Simulation summary

## α-AlF3(01-12) at its fivefold site, ligand transfer F* + BCl3 → Cl* + BFCl2, which hands Cl to a top Al atom (originally bonded to 5 F), 1.92 nm² cell
r2SCAN+rVV10 results
remark: the saddle may be that of another motion
Cl-Al separation at the saddle point (bond formed in the reaction): 2.18 Å
B-F separation at the saddle point (bond formed in the reaction): 1.38 Å
B-Cl separation at the saddle point (bond broken in the reaction): 3.17 Å
F-Al separation at the saddle point (bond broken in the reaction): 1.95 Å
lower bound on the magnitude of the transition-state imaginary frequency: 25 cm-1